Computed values

Q: What does rev-vdW-DF2 give for the band of the bend of OH bonded to Si (mixed with the Si-O stretch of OH bonded to Si; motion of the slab's own bonds; the lower in wavenumber of 2 such; one mode per cell) at the reacting site before the step O-SiMe3* + BCl3 → O-BCl2* + SiMe3Cl (earlier: SiMe3(NMe2) binds at O-H and loses NMe2 as HNMe2) on hydroxylated α-cristobalite SiO₂(101) (single silanols, 4.9 OH/nm²) (1.6 nm² cell) (remark: such values missed their lab check in r2SCAN+rVV10)?
A: The harm. freq. is 866 cm⁻¹.

Q: What does r²SCAN+rVV10 give for the band of the symmetric C-H stretch of CH3 bonded to Al (5 modes per cell) at the reacting site after the step O-SiMe3* + Al2Me6 → O-Al2Me5* + SiMe4 (earlier: SiMe3(NMe2) binds at O-H and loses NMe2 as HNMe2) on hydroxylated α-Al2O3(0001), with 15.3 bridging OH per nm² (1.4 nm² cell) (remark: such values missed their lab check in r2SCAN+rVV10; the product may have lower forms)?
A: The intensity-weighted average harmonic wavenumber is 2971 cm⁻¹, the anharmonic wavenumber estimated from a Morse potential is 2842 cm⁻¹ and the harmonic frequency ω of the deuterated analog (D for H) is 2134 cm⁻¹.

Task: estimate the r²SCAN result for the silicon-fluorine pair (Si(Ge)–F(O)) in alpha-quartz GeO₂ (P3₁21) (charge +1, C1 symmetry, local vibrational mode: the 6th highest of 9, in a phonon gap) (remark: its lab check passed, but had no case like this).
Answer: harm. freq. 412 cm⁻¹ and harmonic vibrational frequency with silicon-30 substituted for the defect's silicon-28 atom 411 cm⁻¹

Q: What does PBEsol at r²SCAN's lattice give for the lanthanum-carbon pair (La(Hf)–C(O)) in monoclinic HfO₂ (charge -1, at a 4-fold site of O, C1 symmetry, local vibrational mode: the only one, an asymmetric Hf-C-Hf stretch) (remark: its lab check passed, but had no case like this)?
A: The harm. freq. is 870 cm⁻¹.

Task: estimate the RPBE at r²SCAN's lattice result for N on O's site next to a vacancy of La in hexagonal La2O3 (P-3m1) (charge +2, at a 4-fold site of O, C1 symmetry, local vibrational mode: the highest of 3, mainly a stretch of O-N) (remark: its lab check passed, but had no case like this).
Answer: harm. freq. 1300 cm⁻¹

Q: What does r²SCAN give for aluminum-site carbon in 2H-AlN (charge +2, Cs symmetry, local vibrational mode: the highest of 3)?
A: The harm. freq. is 1093 cm⁻¹ and the vibrational frequency in the harmonic approximation with the defect's C labelled as ¹³C rather than ¹²C is 1063 cm⁻¹.

Task: estimate the rev-vdW-DF2 result for the band of the O-H stretch of weakly hydrogen-bonded OH bonded to Ge and Hf (one mode per cell) at the reacting site after the step O-H* + HfCl4 → O-HfCl3* + HCl on (2×1)-reconstructed Ge(100) surface with each dimer capped by one OH and one H and all OH on the same side of the row (1.3 nm² cell) (remark: the product may have lower forms).
Answer: harm. freq. 3501 cm⁻¹

Task: estimate the RPBE at r²SCAN's lattice result for the iron-boron pair (Fe(Ga)–B(Ga)) in wurtzite GaN (P6₃mc) (charge 0, C1 symmetry, local vibrational mode: the 2nd highest of 7) (remark: may lie within the host's longitudinal optical band).
Answer: harm. freq. 751 cm⁻¹

Q: What does HSE06 at r²SCAN's lattice give for the phosphorus-gallium pair (P(Ge)–Ga(Si)) in zinc blende Si₀.₅Ge₀.₅ (an ordered alloy, charge 0, C3v symmetry, local vibrational mode: the 3rd highest of 4, mostly of atoms other than the defect's P, 2-fold degenerate, in a phonon gap) (remark: its lab check passed, but had no case like this)?
A: The vibrational wavenumber in the harmonic approximation using a cell with 64 sites and a single k point is 273 cm⁻¹.

Q: What does GGA-PBEsol give for the band of the C-C stretch of CH3 bonded to C (mixed with the rock of CH3 bonded to C; the higher in wavenumber of 2 such; one mode per cell) at the reacting site after the step Si-H* + Hf(NEtMe)4 → Si-NEtMe* + HfH(NEtMe)3 on hydrogen-terminated silicon (100)-(2×1) with one hydrogen atom at each end of every dimer (1.2 nm² cell) (remark: the product may have lower forms)?
A: The harm. freq. is 1052 cm⁻¹.

Task: estimate the rev-vdW-DF2 result for the band of the twist of CH2 bonded to two Mo and N (one mode per cell) at the reacting site after the step NMe2* → MeN=CH2* + H* (earlier: NMe2 is adsorbed alone) on Mo(110) (clean) (1.1 nm² cell) (remark: such values missed their lab check in r2SCAN+rVV10; the product may have lower forms).
Answer: harm. freq. 1011 cm⁻¹

Task: estimate the r²SCAN+rVV10 result for the band of the C-C stretch of CH bonded to two C and Pt (mixed with the bend of CH bonded to two C and Pt; C-C stretch of CH2 bonded to C and Ru; the 4th highest in wavenumber of 4 such; one mode per cell) at the reacting site after the step Pt(MeCp)Me3 → C9H15Pt* + H* (Pt(MeCp)Me3 dissociates at a C-H bond of the ring's methyl) on Ru(0001) surface with a (2×2) overlayer of O in hcp hollows at 0.25 ML coverage (1.0 nm² cell) (remark: such values missed their lab check in r2SCAN+rVV10; the product may have lower forms).
Answer: harm. freq. 1242 cm⁻¹

Q: What does HSE06 at r²SCAN's lattice give for the silicon-phosphorus pair (Si(C)–P(C)) in 4H-SiC (4H polytype, charge +1, Cs symmetry, local vibrational mode: the 3rd highest of 3, mainly a stretch of Si-Si, in a phonon gap) (remark: its lab check passed, but had no case like this)?
A: The harm. freq. is 659 cm⁻¹.

Q: What does r²SCAN give for F on S's site next to O on S's site in 2H-MoS2 (P63/mmc) (2H polytype, at the measured lattice, charge 0, Cs symmetry, local vibrational mode: the 3rd highest of 4)?
A: The harm. freq. is 505 cm⁻¹.

Q: What does r²SCAN+rVV10 give for the band of the Al-Cl stretch of Cl bonded to Al (one mode per cell) at the reacting site before the step O-H* + O-AlCl2* → (O)2AlCl* + HCl (earlier: AlCl3 monomer binds at O-H and loses Cl as HCl) on a-InGaZnO₄ with 6.9 surface OH sites per nm² (1.2 nm² cell) (remark: such values missed their lab check in r2SCAN+rVV10; one small patch, and a learned potential made the glass; other bonds also changed, which the equation doesn't show)?
A: The harm. freq. is 538 cm⁻¹ and the harmonic frequency ω of the deuterated analog (D for H) is 534 cm⁻¹.

Q: What does PBEsol at r²SCAN's lattice give for a native phosphorus interstitial in zinc blende InP (charge +1, Cs symmetry, local vibrational mode: the 3rd highest of 7 found about its light atoms, mostly of atoms other than the defect's P)?
A: The vibrational wavenumber in the harmonic approximation using a cell with 64 sites and a single k point is 360 cm⁻¹.

Q: What does rev-vdW-DF2 give for the band of the antisymmetric Ti-O stretch of OH bonded to three Ti (2 modes per cell) at the reacting site before the step O-H* + SiMe3(NMe2) → O-SiMe3* + HNMe2 on TiN(111) with one monolayer of O continuing the lattice at the next N sites, every third O carrying H (0.9 nm² cell) (remark: such values missed their lab check in r2SCAN+rVV10; an idealized termination; less sure, as it couples to atoms that were held)?
A: The intensity-weighted average harmonic wavenumber is 328 cm⁻¹.

Q: What does rev-vdW-DF2 give for the band of the O-H stretch of hydrogen-bonded OH bonded to Ti (the lower in wavenumber of 2 such; 2 modes per cell) on anatase TiO₂(001) surface carrying 4.7 terminal OH groups per nm² (1.3 nm² cell) (remark: such values missed their lab check in r2SCAN+rVV10; the real surface's full reconstruction is left out)?
A: The intensity-weighted average harmonic wavenumber is 2823 cm⁻¹.

Q: What does GGA-PBEsol give for the band of the skeletal bend at CH bonded to two C and Rh (mixed with the skeletal bend at Rh bonded to two C and 9 Rh; the highest in wavenumber of 3 such; one mode per cell) at the reacting site before the step C5H5* + H* → CpH (earlier: CpH dissociates at a bond to H) on Rh(111) (clean) (1.0 nm² cell) (remark: such values missed their lab check in r2SCAN+rVV10)?
A: The harm. freq. is 740 cm⁻¹.

Q: What does PBEsol at r²SCAN's lattice give for the carbon-boron pair (Cᵢ–B(C)) in diamond (C) (charge 0, C1 but nearly Cs symmetry, local vibrational mode: the 2nd highest of 2, mainly a stretch of C-C)?
A: The harm. freq. is 1506 cm⁻¹.

Task: estimate the HSE06 at r²SCAN's lattice result for the lanthanum-carbon pair (La(Hf)–C(O)) in ordered Hf₀.₅Zr₀.₅O₂ (Pc) (polar orthorhombic phase, Hf and Zr in alternate (001) planes, charge -1, at a 4-fold site of O, C1 symmetry, local vibrational mode: the only one, an asymmetric Zr-C-Hf stretch) (remark: its lab check passed, but had no case like this).
Answer: harm. freq. 871 cm⁻¹

Task: estimate the r²SCAN+rVV10 result for a gain peak (mostly the umbrella of CH3 bonded to Si and W) in the infrared difference spectrum (after less before, reacting groups only, field normal to the surface, 20 cm-1 line width) of the step SiMe3(NMe2) → SiMe3* + NMe2* on W(110) (clean) (1.1 nm² cell) (remark: such values missed their lab check in r2SCAN+rVV10; the product may have lower forms).
Answer: harm. freq. 1340 cm⁻¹

Q: What does rev-vdW-DF2 give for the band of the P-Zn stretch of Zn bonded to C and P (mixed with the motion of the slab's own bonds; one mode per cell) at the reacting site after the step Zn(CH3)2(g) + H* → ZnCH3* + CH4(g) (at a surface P atom; with one H on each dimer) on H-terminated In₀.₅Ga₀.₅P(001) with 2×2 periodicity (1.3 nm² cell) (remark: the product may have lower forms)?
A: The harm. freq. is 367 cm⁻¹.

Q: What does r²SCAN give for the nitrogen-magnesium pair (N(O)–Mg(Sc)) in cubic Sc₂O₃ (Ia3̄) (charge +3, C1 symmetry, local vibrational mode: the highest of 2, mainly a stretch of O-N) (remark: its lab check passed, but had no case like this)?
A: The harm. freq. is 1133 cm⁻¹, the harmonic vibrational frequency with the defect's ¹⁴N replaced by ¹⁵N is 1110 cm⁻¹ and the harmonic vibrational frequency with ¹⁸O substituted for ¹⁶O at an O site 1.34 Å from the defect N atom is 1113 cm⁻¹.